DFT results

Ba6IrBi2 [No. 14] by r²SCAN+rVV10 => Ba–Ir nearest-neighbor distance 2.97 Å, Ba–Bi nearest-neighbor distance 3.54 Å
Na2HTeSO5F3 [No. 14] by r2SCAN => H–O nearest-neighbor distance 0.99 Å, S–O nearest-neighbor distance 1.47 Å, Te–O nearest-neighbor distance 1.91 Å, Te–F nearest-neighbor distance 1.95 Å, Na–O nearest-neighbor distance 2.30 Å, Na–F nearest-neighbor distance 2.32 Å
Sr5Cr3O12Cl [No. 173] by r²SCAN+U => Cr–O nearest-neighbor distance 1.69 Å, Sr–O nearest-neighbor distance 2.45 Å, Sr–Cl nearest-neighbor distance 3.11 Å
ErPdAl [No. 62] by r2SCAN => Pd–Al nearest-neighbor distance 2.58 Å, Er–Pd nearest-neighbor distance 2.81 Å
Ca2Pt4AgSi3 [No. 115] by r2SCAN => Pt–Si nearest-neighbor distance 2.31 Å, Pt–Ag nearest-neighbor distance 2.62 Å, Ca–Pt nearest-neighbor distance 3.12 Å
BaLaPt2Sb2 [P-3m1] by r²SCAN+rVV10 => Pt–Sb nearest-neighbor distance 2.64 Å, La–Pt nearest-neighbor distance 3.27 Å, Ba–Sb nearest-neighbor distance 3.53 Å
Nb5Ru6Pt [No. 71] by r2SCAN => Nb–Ru nearest-neighbor distance 2.61 Å, Nb–Pt nearest-neighbor distance 2.81 Å
SrAg11Zn [No. 12] by r2SCAN => Ag–Zn nearest-neighbor distance 2.64 Å, NN Ag–Ag separation 2.72 Å, Sr–Ag nearest-neighbor distance 3.38 Å